First-principles data

When the reaction N(CH3)2* → CH3NCH2* + H* on Ni/Si-terminated NiSi(111) is calculated with r2SCAN+rVV10//rev-vdW-DF2 (remark: the same calculation in rev-vdW-DF2 missed its lab check), the activation barrier from the adsorbed reactant is 0.93 eV.